Computed values

a NaPbAt3(103) slab (Imm2) was studied in r²SCAN+rVV10, where its surface energy equals 0.21 J/m2.